{"compound": "Al5InO12W", "space_group": "P1", "method": "PBE", "lattice constant a [Å]": 5.658, "b lattice parameter [Å]": 5.793, "cell length c [Å]": 6.050, "D_calc [g/cm³]": 5.493, "average nearest-neighbor distance ⟨dNN⟩ [Å]": 1.895, "shortest center-to-vertex distance in the Al coordination polyhedron [Å]": 1.830}
{"compound": "CuO2Sn", "system": "nanosheet, ε_biax = +0.75% in plane", "method": "LDA", "remark": "doubtful: the average over energy may be far from the value at the Fermi level itself, and can even change the other way", "DOS within ~0.2 eV of EF [states/eV per atom]": 0.242}